With r2SCAN+rVV10, we obtain for V_W near the a-HfO2/1L-WS2 interface (interface 2, 3.1 Å into the single-layer WS2, bonded to 6 S) (remark: one site in one model; a metastable level in HSE06; not converged with the cell's size; the same calculation in HSE06 missed its lab check) an ε(+2/0) − E_VBM (monolayer WS2) of 0.34 eV.